compound & case & functional & remark & result \\
\hline
amorphous InGaZnO4 (cooled at 3 K/ps) & Zn atom (bonded to 4 O; 3.72 Å from the defect) at interstitial H (charge -1; as a hydroxyl; nearest metals Ga at 2.5 Å, Zn at 2.5 Å, In at 2.6 Å, In at 2.6 Å and Zn at 3.3 Å) & LAK on r2SCAN geometries & such values missed their lab check; a learned potential made the glass; it may ionize in a larger cell; metals trap two of the electrons, and in HSE06 such forms are almost never as stable as charge +1 & zinc-67 quadrupolar coupling C_Q 16.3 MHz \\
amorphous oxide with a metal composition of In:Ga:Zn = 1:3:6 & Zn atom (bonded to 4 O; to 5 O without the defect; 2.88 Å from the defect) at an O vacancy holding one H (charge -1; as H on metal; the missing O was bonded to 2 Ga and 2 Zn; nearest metals Ga at 1.8 Å, Ga at 2.2 Å, Zn at 2.4 Å, Zn at 2.6 Å and Zn at 2.9 Å) & DFT-r2SCAN & such values missed their lab check; a learned potential made the glass; metals trap two of the electrons, and in HSE06 such forms are almost never as stable as charge +1 & zinc-67 quadrupolar coupling C_Q 33.6 MHz; asymmetry parameter of the nuclear quadrupole interaction 0.20 \\
amorphous oxide with a metal composition of In:Ga:Zn = 3:1:2 & Zn atom (bonded to 4 O at 1.93 to 2.12 Å), melt-quench model no. 2, without defects & r2SCAN with semicore states & such values missed their lab check; a learned potential made the glass; the sign means little, as η is near 1 & zinc-67 quadrupolar coupling C_Q -20.4 MHz \\
amorphous oxide with a metal composition of In:Ga:Zn = 2:1:2 & Zn atom (neighbours O at 1.90, 2.01 and 2.03 Å; H at 1.57 Å; nearest metal Zn at 2.79 Å; 1.57 Å from the defect) at an O vacancy holding one H (charge -1; as H on metal; the missing O was bonded to 1 In, 1 Ga and 2 Zn; nearest metals Ga at 1.5 Å, In at 1.9 Å, Zn at 2.2 Å, In at 3.0 Å and In at 3.6 Å) & HSE06 on r2SCAN geometries & such values missed their lab check; a learned potential made the glass; metals trap two of the electrons, and in HSE06 such forms are almost never as stable as charge +1 & zinc-67 quadrupolar coupling C_Q 30.0 MHz; asymmetry parameter of the nuclear quadrupole interaction 0.15 \\